Calculations on a Cd substitutional on Bi (CdBi) in Ag-Bi compound Ag3Bi (Pm-3m) (1 in 8) with DFT-PBEsol (remark: doubtful) yield a DOS within ~0.4 eV of E_F of 0.253 states/eV per atom.